## KPH [P1], +3% uniaxial strain along [100], other dimensions held
GGA-PBEsol results
effective mass of electrons: 0.49 m_e

## Hf1 Pb1 Rb2 Se4 [P1̄], ordered, space group P1̄
r²SCAN results
effective mass of electrons: 1.30 m_e

## As2 C2 F12 N2 Te4 [P2₁/c], external pressure of 1 GPa
MS0 results
remark: doubtful
effective mass of electrons: 2.57 m_e

## Ag2O3 [Fdd2], +1% biaxial strain in the (100) plane
r²SCAN results
effective mass of electrons: 0.86 m_e